Computed values

compound & symmetry & functional & remark & net moment [μB per atom] \\
\hline
rocksaline MgMoN2 & - & r2SCANh & - & 0.00 \\
RbZr4O2N3 & P-3m1 & r²SCAN & - & 0.00 \\
Pd2Ti4N3 & P-3m1 & r²SCAN & - & 0.00 \\
Cs2MgS3 & Pbcm & r2SCAN+rVV10 & - & 0.00 \\
Li2Ti6O13 & C2/m & r²SCAN & - & 0.00 \\
Na2Ni2Mo3O12 & P-1 & r2SCAN+U & - & 0.00 \\
D022 TaAl3 & I4/mmm & r2SCAN+rVV10 & - & 0.00 \\
Mn5Ir4B24 & P2/m & r²SCAN & the magnetic order is undecided & 0.02 \\
Y12NbCo35B24 & Cmmm & r²SCAN & the magnetic order is undecided & 0.01 \\
Hg4Cd30Te & P1 & r2SCAN+rVV10 & - & 0.00 \\
MgPtZn2 & I4/mmm & GGA-PBEsol & - & 0.00 \\
HfTa2C2 & Immm & r²SCAN & - & 0.00 \\